Task: estimate the r2SCAN result for RbLiBeCl4 (P21/m).
Answer: minimum Be–Cl interatomic distance 2.00 Å, minimum Li–Cl interatomic distance 2.35 Å and minimum Rb–Cl interatomic distance 3.29 Å